With DFT (PBEsol), we obtain for Pd3In4 in C2/m a Pd-site bond length averaged over the 8 nearest neighbours of 2.761 angstrom.